DFT results

When Ti3AuN [Pm-3m] is calculated with PBEsol (remark: the magnetic order is undecided), the maximum local magnetic moment is 0.10 μ_B, the saturation magnetic polarisation Js is 0.08 T, the Fermi-level spin polarization magnitude is 34 % and the energetic preference for ferromagnetism over the lowest-lying alternative ordering is 1 meV per magnetic atom.
We ran r2SCAN on Ni2FeAl [#225] and found that its maximum local magnetic moment is 3.09 μ_B, its saturation magnetic polarisation Js is 0.94 T, its Fermi-level spin polarization magnitude is 63 % and its energetic preference for ferromagnetism over the lowest-lying alternative ordering is 16 meV per magnetic atom.